According to HSE06, Zn_i diffusion in zinc-blende aluminum arsenide (path: the lowest for long-range travel, charge 0) (remark: a rival form or path lies close; not checked against measurements) has a ΔP_min, lowest principal value of the transition-state elastic dipole tensor less the orientational average of the ground-state one (P > 0 for expansion) of -6.7 eV, a middle principal value of the elastic dipole difference between the transition state and the orientational average of the ground state, positive for expansion of 5.6 eV and a largest principal value of the saddle-point elastic dipole tensor relative to the orientationally averaged ground-state dipole tensor (positive for lattice expansion) of 5.6 eV.